First-principles data

When the band of the Si-H stretch of SiH bonded to three Si (one mode per cell) at the reacting site before the step Si-H* + HfCl4 → Si-HfCl3* + HCl on H-terminated Si(111) (one H per surface Si atom) (1.2 nm² supercell) is calculated with rev-vdW-DF2, the average length of the stretching bonds is 1.508 Å.

We ran GGA-PBEsol on the band of the antisymmetric Si-O stretch of O bonded to two Si (mixed with the bend of OH bonded to Si; one mode per cell) at the reacting site before the step O-H* + O-SiMe2(NMe2)* → (O)2SiMe2* + HNMe2 (earlier: SiMe2(NMe2)2 binds at O-H and loses NMe2 as HNMe2) on OH-terminated amorphous SiO2 (4.1 OH nm⁻²) (1.5 nm² supercell) (remark: one small patch, and a learned potential made the glass) and found that its average length of the stretching bonds is 1.649 Å.